AM05 predicts that trigonal CuZrF$_{6}$ (copper(II) hexafluorozirconate) (#147) has a magnetization M of 0.12 μB/atom.
GGA-PBEsol predicts that tetragonal FeCuGa$_{2}$ (#123) (-2.4% [001] uniaxial strain) has a magnetization M of 0.35 μB/atom.
GGA-PBEsol gives tetragonal Ba$_{2}$PrRuO$_{6}$ (#123) (P4/mmm atomic arrangement with 67% mixed pairs) a magnetization M of 0.27 μB/atom.
PBEsol+SOC gives tetragonal ScMnPd$_{2}$ (#123) a magnetization M of 0.96 μB/atom.